crystal	case	theory	remark	result
gas-phase protolysis MoO2Cl2 + CH3CH(CH3)OH → MoO2(CH3CH(CH3)O)Cl + HCl	-	CCSD(T)//ωB97X-D3(BJ)	the same calculation in ωB97M-V missed its lab check on activation energies; its basis overbinds saddles with such heavy atoms, so the barrier is probably too low	activation enthalpy ΔH‡ at 298 K for the singlet pathway from isolated reactants 15.3 kJ mol⁻¹
sinoite (Si$_{2}$N$_{2}$O)	nitrogen vacancy, lowest-energy configuration for each charge state	r²SCAN	the same atoms are lower as another defect; not checked against measurements	acceptor ionization energy (0/-1) 3.02 eV; linear pressure coefficient of ε(0/-1) − E$_{VBM}$ 24 meV/GPa; pressure coefficient of the energy separation from the (0/-1) level up to the CBM 42 meV/GPa
clean beta-phase Si$_{3}$N$_{4}$(0001) substrate after SiCl$_{4}$ adsorption	molecular adsorption, coverage 0.67 nm⁻²	ωB97M-V//r²SCAN+rVV10	not checked against measurements; the surface is metastable, as it has a lower form; at best metastable, as a reacted form is lower in r2SCAN+rVV10	E$_{ad}$ (negative values indicate attraction to the surface) -2.96 eV
the reaction TiI4(g) + 2 Si2H6(g) → TiSi2(s) + 2 SiI2(g) + 6 H2(g)	-	CCSD(T) with measured sublimation enthalpies and rev-vdW-DF2's formation energy of the solid	-	ΔH(298 K) of reaction 1.75 eV